NbSi in Pnma
functional: r2SCAN meta-GGA
average surface energy γ_avg of the Wulff particle: 1.54 J/m²
area fraction of the dominant facet family in the Wulff shape: 44 %
flatness of the equilibrium crystal shape: 1.089
elongation of the equilibrium morphology: 1.26
sphericity of the Wulff shape: 0.90
formation energy of a 5 nm nanoparticle: -0.394 eV atom⁻¹

Mn3Nb6O11 in P-3m1
functional: r2SCAN meta-GGA
remark: the magnetic order is undecided
max. atomic moment: 4.14 μ_B
μ0M: 0.24 T
FM stabilisation energy against the most favourable competing order: -46 meV per magnetic atom